Simulation summary

* LiMgFe4O8 [F-43m]: r²SCAN (remark: not the ground state) density of states within about 0.4 eV of the Fermi level 0.312 states/eV per atom, spin polarisation near the Fermi level 80.60 %, largest spin moment on one atom 4.002 μB
* Ti3Hf2C2N3 [R3m, rhombohedral], neutral titanium vacancy (site 3 of 3), calculated in a cell of 40 atoms: DFT-LDA density of states within about 0.4 eV of the Fermi level 0.276 states/eV per atom
* WTiNbVO8 [Pm, monoclinic]: GGA-PBEsol density of states within about 0.4 eV of the Fermi level 0.477 states/eV per atom, spin polarisation near the Fermi level 34.63 %, largest spin moment on one atom 1.490 μB
* InBP2 [R3m, rhombohedral], germanium atom occupying an indium lattice site, 1 of 7 replaced: GGA-PBEsol density of states within about 0.4 eV of the Fermi level 0.164 states/eV per atom
* NbSn3S8 [P-3m1, trigonal]: PBE+D3(BJ) (remark: doubtful) density of states within about 0.4 eV of the Fermi level 0.280 states/eV per atom
* ZrPtGe2 [Pmn2_1, orthorhombic], neutral interstitial zirconium, calculated in a cell of 32 atoms: GGA-PBEsol density of states within about 0.4 eV of the Fermi level 0.427 states/eV per atom
* In3AsSb2 [P3m1, trigonal], magnesium atom occupying an indium lattice site (next to 1 As and 3 Sb), 1 of 12 replaced: GGA-PBE density of states within about 0.4 eV of the Fermi level 0.154 states/eV per atom
* ordered InP0.5Sb0.5 [P3m1, trigonal], neutral indium vacancy (next to 1 P and 3 Sb), calculated in a cell of 36 atoms: GGA-PBEsol (remark: doubtful) density of states within about 0.4 eV of the Fermi level 0.200 states/eV per atom
* BaPt5 [P6/mmm, hexagonal]: GGA-PBE (remark: doubtful: the average over energy may be far from the value at the Fermi level itself, and can even change the other way) density of states within about 0.4 eV of the Fermi level 0.739 states/eV per atom
* LiAg3 [P6_3/mmc, hexagonal], +3% biaxial strain in the (0001) plane: WC density of states within about 0.4 eV of the Fermi level 0.296 states/eV per atom
* TiMoS2Se2 [P3m1, trigonal], neutral molybdenum vacancy (next to 3 S and 3 Se), calculated in a cell of 36 atoms: PBE+D3(BJ) density of states within about 0.4 eV of the Fermi level 0.495 states/eV per atom
* HfTiSe2Te2 [Pm]: r2SCAN+D3(BJ) density of states within about 0.4 eV of the Fermi level 0.346 states/eV per atom